| Crystal | Space group | Theory | Remark | Formation energy per atom [eV per atom] | observed |
|---|---|---|---|---|---|
| tungsten niobium sulfide WNbS4 | P-6m2, hexagonal | LDA | doubtful: it includes the strain energy of another functional's geometry | -1.12 | - |
| tin strontium titanium oxide SnSrTi2O6 | Amm2, orthorhombic | revPBE | - | -2.70 | - |
| platinum germanide Pt2Ge | P6_3/mmc, hexagonal | r2SCAN | doubtful: it includes the strain energy of another functional's geometry | -0.21 | - |
| calcium zinc oxide Ca5ZnO6 | Amm2, orthorhombic | MACE-MPA-0 (machine-learned potential) | - | -2.74 | - |
| zinc manganese telluride ZnMnTe2 | Cm, monoclinic | PET-OMat-S+D3(BJ) (machine-learned potential) | - | -0.22 | - |
| bismuth indium nickel oxide BiInNi2O6 | R3, rhombohedral | r2SCAN | doubtful: it includes the strain energy of another functional's geometry | -1.22 | - |
| BaNi2AsP | I4mm, tetragonal | MACE-MPA-0 (machine-learned potential) | - | -0.73 | - |
| Pt3Ni3Ge2Si | Pm, monoclinic | PET-OMat-S (machine-learned potential) | - | -0.42 | - |
| beryllium mercury zinc telluride Be3Hg2ZnTe6 | P3m1, trigonal | PET-MAD-S 1.6 (machine-learned potential) | - | -0.33 | - |
| Ta4RhAl11 intermetallic | C222, orthorhombic | MACE-MPA-0 (machine-learned potential) | - | -0.37 | - |
| anatase-type SnO2 | - | r2SCAN | doubtful: it includes the strain energy of another functional's geometry | -1.80 | SnO2 (tetragonal, P42/mnm): formation enthalpy -580.7 kJ/mol, or -2.006 eV/atom (298 K) |
| CaBaHf2O6 | Amm2 | r2SCAN | - | -3.69 | - |